Simulation summary

Ta₂WGe₂ [P4/mbm], (001) biaxial strain, ε = -3% by DFT-LDA → calculated band gap 0.00 eV
SnWO5 [C2], +2% uniaxial strain along [010] by r²SCAN → longest distance from W to its first shell of neighbours 2.117 Å, mean transverse strain -0.558 %
ordered CdS₀.₄Se₀.₆ [I4/mmm], uniaxial strain ε = -1.2% along [001] by PET-OMat-S (machine-learned potential) → energy relative to the unstrained cell 0.974 meV/atom, uniaxial stress, positive in tension -1.142 GPa
TiSnPtS6 [P3m1] by HSE → calculated smallest direct gap 1.207 eV
CdAlGaS₂Te₂ [C2] by TPSS (remark: doubtful: it includes the strain energy of another functional's geometry) → formation energy -0.60 eV per atom
alpha-Pt₂Si by r2SCAN+SOC → calculated band gap 0.00 eV
Cs₂AgCuBr₆ [I4/mmm], (001) biaxial strain, ε = +1% by MN12-SX → calculated band gap 0.51 eV
Ta₂Ag₉Ni [P4/mmm] by SevenNet-0 (machine-learned potential) (remark: doubtful: it relaxed to a cell whose proportions differ from the given one's by over 8%) → shear modulus (Hill average) 19.07 GPa, Young's modulus (Hill average) 54.02 GPa, elastic constant C11 128.1 GPa, elastic constant C12 92.17 GPa, elastic constant C13 103.2 GPa, elastic constant C33 112.8 GPa
ordered Zr₀.₂₅Ti₀.₇₅O₂ [Pm], uniaxial strain ε = +1.2% along [010] by PET-MAD-S 1.6 (machine-learned potential) → volume 12.2 Å³ per atom
AlNi₂Cu₅ [C2/m], under 10 GPa pressure by r²SCAN → longest distance from Al to its first shell of neighbours 2.521 Å, change in volume -5.036 %
CsRbBr2I4 [R-3m] by PET-MAD-S 1.6 (machine-learned potential) → volume 44.7 Å³ per atom
Nb2MoO8 [Cmm2], -3.6% uniaxial strain along [010] by r²SCAN → volume 13.8 Å³ per atom